Mg4SiGe [P4/mmm], (101) surface, 14.5 Å film / r2SCAN / surface energy γ 0.66 J/m2
griceite (lithium fluoride), F-site Cl, on 1 of 27 sublattice sites / r2SCAN / ΔE_sub 3.72 eV
GaAlSb2 [No. 8] / PBE (remark: doubtful: it includes the strain energy of another functional's geometry) / formation energy from the elements -0.17 eV per atom
Ca2Si2As3Br3 [Cm] / PBEsol / volume 26.8 Å³ per atom
niobium diboride, (11-20) thin film, ca. 9 Å thick, outermost niobium exchanged for tungsten / PBEsol / mean NN distance 1.983 Å / out-of-plane distance between the outermost atoms 7.777 Å / nearest-neighbour distance from a substitution site to the rest of the slab 2.297 Å
tungsten dioxydichloride [No. 26], two-dimensional crystal, 2 monolayers / HSE06@PBE / valence band maximum below the vacuum level 8.97 eV
TiMoS3Se [No. 156], Ti-site Bi, on 1 of 4 sublattice sites / LDA / electronic density of states near the Fermi level (within about 0.4 eV) 0.306 states/eV per atom
LiLaSb2 [No. 129] / SevenNet-0 (machine-learned potential) / formation energy from the elements -0.92 eV per atom
boron nitride [No. 187], neutral N vacancy (site 2 of 2), cell size N_atoms = 36 / rev-vdW-DF2 / total magnetization of the cell 0.999 μ_B / largest local spin magnetic moment μ_spin 0.095 μ_B
Bi2O3 [R-3c], (0001) surface, 4.6 Å film / r2SCAN / valence band maximum below the vacuum level 4.76 eV
B2AsSb [No. 160], As-site P, on 1 of 16 sublattice sites / r2SCAN+rVV10 / calculated maximum bandgap in the neighbourhood of the Fermi energy 0.749 eV / calculated gap between the highest occupied and lowest unoccupied levels 0.749 eV
MgCd2SeTe2 [No. 156], Se-site Br, on 1 of 4 sublattice sites / r2SCAN / lattice parameter along the a axis 4.580 Å / c 10.99 Å / average distance from the impurity site to the 4 nearest atoms 2.915 Å / volume change per atom 2.722 %
In5NP2As2 [Cm], neutral In vacancy (site 5 of 5), 30-atom cell / PBEsol (remark: doubtful) / total magnetization of the cell 0.333 μ_B / largest local spin magnetic moment μ_spin 0.046 μ_B
(1 0 0)-oriented ReCoB surface [No. 62], thickness t = 5.6 Å / r2SCAN / electron work function 5.29 eV
PtAlGa [No. 216] / PBE / calculated VBM–CBM gap 0.00 eV
(1 1 1)-oriented diamond-cubic germanium surface [No. 227], hydrogen-terminated film, 16.6 Å thick / PBE / electron affinity (EA) 4.24 eV
Au [Fm-3m], (111) surface, 9.5 Å film / PBEsol / electronic density of states near the Fermi level (within about 0.2 eV) 0.306 states/eV per atom
(1 0 0)-oriented Al2GaAs3 surface [No. 119], thickness t = 10.0 Å / HSE06 / valence band maximum below the vacuum level 5.65 eV
ZrTi3O8 [No. 8] / PBEsol / calculated maximum bandgap in the neighbourhood of the Fermi energy 2.289 eV / calculated gap between the highest occupied and lowest unoccupied levels 2.289 eV
(1 1 0)-oriented CsKSnCl6 surface [No. 216], thickness t = 7.4 Å / HSE06@PBE / valence band maximum below the vacuum level 8.21 eV
WMoSe4 [No. 187], neutral Se vacancy (next to 3 Mo), 24-atom supercell, elemental reference states / PBE (remark: doubtful: it includes the strain energy of another functional's geometry) / defect formation enthalpy ΔH_f 2.59 eV
In3Ga2AlP6 [No. 156], neutral P vacancy (site 2 of 6), cell size N_atoms = 36 / PBE0 (remark: doubtful) / calculated maximum bandgap in the neighbourhood of the Fermi energy 0.756 eV / total magnetization of the cell 1 μ_B / largest local spin magnetic moment μ_spin 0.101 μ_B
HfZrN2 [No. 166] / PBEsol / electronic density of states near the Fermi level (within about 0.4 eV) 0.317 states/eV per atom
In6Te2Se3S [No. 8], two-dimensional crystal, 1 monolayer / PBE+D3(BJ) / valence band maximum below the vacuum level 5.79 eV